DFT results

Task: estimate the r2SCAN on HSE06 geometries result for an Ag_{i} center in wurtzite GaN (charge +2, spin 1/2, about Cs symmetry, nucleus: Ga with 4 N at 1.88 to 2.03 Å and 1 Ag at 2.53 Å, 4.24 Å from the atom with the most spin, mean of 2 alike) (remark: the isotropic part lacks core polarization; in a test radical the isotropic part was over 25% off the all-electron value).
Answer: ⁶⁹Ga isotropic hyperfine coupling -10.9 MHz and dipolar hyperfine coupling T(⁶⁹Ga) (A∥ = A_iso + 2T) 0.68 MHz

Task: estimate the DFT-r2SCAN result for an O atom (neighbours Ga at 1.90 Å (which has 4 O), In at 2.21 Å (5 O), In at 2.21 Å (6 O), In at 2.44 Å (4 O); 3.49 Å from the defect) at an O vacancy holding one H (charge 0; as H on metal; the missing O was bonded to 1 In and 2 Ga; nearest metals Ga at 1.7 Å, In at 2.1 Å, Ga at 2.4 Å, In at 3.0 Å and Ga at 3.6 Å) in amorphous In-Ga oxide (In:Ga = 1:2) (remark: not checked against measurements; a learned potential made the glass; it may ionize in a larger cell; this form is never the stable one in HSE06).
Answer: ¹⁷O a_iso -121 MHz, smallest-magnitude principal value of the ¹⁷O hyperfine tensor -106 MHz, ¹⁷O hyperfine principal value (intermediate in magnitude) -107 MHz and largest-magnitude principal value of the ¹⁷O hyperfine tensor -149 MHz